Q: What does LAK on r2SCAN geometries give for a Ga atom (bonded to 5 O; 3.51 Å from the defect) at interstitial H (charge +1; as a hydroxyl; nearest metals Ga at 2.4 Å, Ga at 2.5 Å, Ga at 2.7 Å, Ga at 3.0 Å and Ga at 3.5 Å) in amorphous form of Ga2O3 (remark: such values missed their lab check; a learned potential made the glass; includes a lasting rearrangement of the glass)?
A: The NQCC C_Q for Ga-71 is 21.8 MHz.

Task: estimate the HSE06 on r2SCAN geometries result for a Ga atom (bonded to 4 O; 3.89 Å from the defect) at interstitial H (charge -1; as H on metal; nearest metals Ga at 1.7 Å, In at 1.9 Å, In at 2.4 Å, Ga at 2.9 Å and Ga at 3.4 Å) in a-InGaO (In:Ga = 1:2) (remark: such values missed their lab check; a learned potential made the glass; usually not the lowest form at this charge; the sign means little, as η is near 1).
Answer: NQCC C_Q for Ga-71 -12.3 MHz

Task: estimate the DFT-r2SCAN result for a Ga atom (bonded to 5 O; 3.36 Å from the defect) at interstitial H (charge +1; as a hydroxyl; nearest metals Zn at 2.5 Å, Ga at 2.6 Å, In at 2.6 Å, Ga at 2.8 Å and Ga at 2.8 Å) in amorphous In-Ga-Zn oxide (In:Ga:Zn = 1:4:1) (remark: such values missed their lab check; a learned potential made the glass; includes a lasting rearrangement of the glass).
Answer: NQCC C_Q for Ga-71 5.5 MHz and quadrupole asymmetry parameter η 0.41

Q: What does LAK on r2SCAN geometries give for a Ga atom (bonded to 4 O; 3.09 Å from the defect) at interstitial H (charge -1; as a hydroxyl; nearest metals Ga at 2.6 Å, Ga at 2.6 Å, Ga at 2.8 Å, Ga at 2.8 Å and In at 3.0 Å) in amorphous In-Ga oxide (In:Ga = 1:5) (remark: such values missed their lab check; a learned potential made the glass; the structure isn't a minimum in HSE06; metals trap two of the electrons, and in HSE06 such forms are almost never as stable as charge +1; includes a lasting rearrangement of the glass)?
A: The NQCC C_Q for Ga-71 is 14.0 MHz.

Task: estimate the LAK on r2SCAN geometries result for a Ga atom (bonded to 4 O; 3.74 Å from the defect) at an O vacancy (charge +2; the missing O was bonded to 3 Ga; nearest metals Ga at 1.6 Å, Ga at 2.2 Å, Ga at 2.6 Å, Ga at 3.3 Å and Ga at 3.4 Å) in a-GaZnO (Ga:Zn = 5:1) (remark: such values missed their lab check; a learned potential made the glass; includes a lasting rearrangement of the glass).
Answer: NQCC C_Q for Ga-71 -22.9 MHz

Q: What does LAK on r2SCAN geometries give for a Ga atom (neighbours O at 1.80, 1.84 and 1.92 Å; H at 1.59 Å; nearest metal Ga at 2.79 Å; 1.59 Å from the defect) at an O vacancy holding one H (charge -1; as H on metal; the missing O was bonded to 1 In and 2 Ga; nearest metals Ga at 1.9 Å, In at 2.0 Å, Ga at 2.5 Å, Zn at 2.7 Å and In at 3.1 Å) in amorphous In-Ga-Zn oxide (In:Ga:Zn = 1:2:1) (remark: such values missed their lab check; a learned potential made the glass; metals trap two of the electrons, and in HSE06 such forms are almost never as stable as charge +1; includes a lasting rearrangement of the glass)?
A: The NQCC C_Q for Ga-71 is 22.2 MHz and the quadrupole asymmetry parameter η is 0.50.

Task: estimate the DFT-r2SCAN result for a Ga atom (bonded to 4 O at 1.83 to 1.87 Å) (the 3rd highest in coupling of 3 such) in a-GaZnO (Ga:Zn = 2:1) (undefected host, quenched structure no. 4) (remark: such values missed their lab check; a learned potential made the glass).
Answer: NQCC C_Q for Ga-71 -10.7 MHz and quadrupole asymmetry parameter η 0.52

Q: What does DFT-r2SCAN give for a Ga atom (bonded to 4 O; 3.23 Å from the defect) at interstitial H (charge -1; as H on metal; nearest metals In at 1.8 Å, Zn at 2.5 Å, Ga at 2.9 Å, In at 3.1 Å and Ga at 3.1 Å) in amorphous InGaZnO4 cooled from the melt at 3 K/ps (remark: such values missed their lab check; a learned potential made the glass; usually not the lowest form at this charge; includes a lasting rearrangement of the glass)?
A: The NQCC C_Q for Ga-71 is -13.2 MHz and the quadrupole asymmetry parameter η is 0.33.